Computed values

rev-vdW-DF2 gives a sheet of GeBiSbTe₄ (space group R3m) (number of layers: 1) (remark: doubtful) an ionization potential (IP) of 5.37 eV.
HSE06@PBE predicts that the (0 1 0) surface plane of SnSiO₄ (space group Cmmm) (16.3 Å thick film) has an ionization potential (IP) of 8.48 eV.
When the (110) surface of AlSb (F-43m) is measured, the ionisation energy is 5.15 eV (single crystal, (110) face, photoelectric threshold). DFT-PBE gives the (1 1 0) surface plane of AlSb (space group F-43m) (11.0 Å thick film) an ionization potential (IP) of 4.83 eV.
DFT (LDA) gives the (11-20) surface plane of MgBe₂As₂ (space group P-3m1) (7.5 Å thick film) an ionization potential (IP) of 5.04 eV.
DFT-r2SCAN gives the (11-20) surface of GaAl3N3P (space group P3m1) (6.6 Å film) an ionization potential (IP) of 5.14 eV.
DFT-PBE gives the (1 1 0) surface plane of chalcopyrite CuAlTe₂ (6.5 Å thick film) an ionization potential (IP) of 5.14 eV.
DFT (LDA) gives the (0 1 0) surface plane of In₄O₃Te₃ (space group Cm) (6.3 Å thick film) an ionization potential (IP) of 5.55 eV.
vdW-DF-cx gives the (11-20) surface of InAlO3 (space group R3c) (10.3 Å film) an ionization potential (IP) of 6.66 eV.
WC predicts that the (11-20) surface of HgSnCO (space group R3m) (3.6 Å film) has an ionization potential (IP) of 4.91 eV.
DFT-PBEsol predicts that the (11-20) surface plane of GaAl₂P₃ (space group P3m1) (7.7 Å thick film) has an ionization potential (IP) of 5.64 eV.
DFT-PBEsol gives a sheet of InSb₃Se₄TeS (remark: doubtful) an ionization potential (IP) of 5.22 eV.
PBE+D3(BJ) gives a sheet of InGa3Se4 (space group Cm) (2 layers) (remark: doubtful) an ionization potential (IP) of 5.58 eV.